Computed values

When the magnesium nickel germanide MgNi6Ge6 (P6/mmm) is calculated with LDA (remark: doubtful: it includes the strain energy of another functional's geometry), the formation energy from the elements is -0.24 eV atom⁻¹.
We ran r²SCAN on La2LuNbO7 (Ama2) and found that its formation energy from the elements is -3.65 eV atom⁻¹.
We ran MACE-MPA-0 (machine-learned potential) on CaMgRu2O6 (P312) (remark: not the ground state) and found that its formation energy from the elements is -1.81 eV atom⁻¹.
We ran HSE06 on the Pt-Cu compound Pt7Cu2 (P-31m) and found that its formation energy from the elements is -0.14 eV atom⁻¹.
When the manganese iron nickel germanide Mn4FeNi3Ge4 (Imm2) is calculated with PBEsol, the formation energy from the elements is -0.23 eV atom⁻¹.
We ran r²SCAN on PtAl3 (Pnma) and found that its formation energy from the elements is -0.70 eV atom⁻¹.
We ran PBEsol on KPbBi (P63mc) and found that its formation energy from the elements is -0.22 eV atom⁻¹.
When Ni2AgAl3 (P4/mmm) is calculated with rev-vdW-DF2 (remark: doubtful: it includes the strain energy of another functional's geometry), the formation energy from the elements is -0.47 eV atom⁻¹.
We ran PET-OMat-S (machine-learned potential) on the Co-Pd-Ni compound Co7Pd4Ni3 (P3m1) and found that its formation energy from the elements is 0.07 eV atom⁻¹.
When the Rh-Ni-Pt compound RhNiPt3 (Cm) is calculated with MACE-MPA-0 (machine-learned potential), the formation energy from the elements is -0.04 eV atom⁻¹.
We ran r²SCAN on the Mn-Pt-Ni compound Mn2Pt6Ni (Fmmm) (remark: not the ground state) and found that its formation energy from the elements is -0.41 eV atom⁻¹.
We ran OFR2 on the Nb-Ir compound NbIr2 (I4_1/amd) and found that its formation energy from the elements is -0.61 eV atom⁻¹.